Ru in P63/mmc, cleavage through a sheet of Al on Ru sites in the (0001) plane, 5.26 Al per nm² or 1 per 3 primitive cells of the plane, neutral cell, cut between atomic planes 2.13 Å apart by r2SCAN meta-GGA (remark: this method missed its lab check) -> segregation energy per Al atom from the bulk to the relaxed fracture surface (negative for an embrittler) -1.05 eV, relative change in relaxed cleavage energy compared with the pristine crystal -15.5 %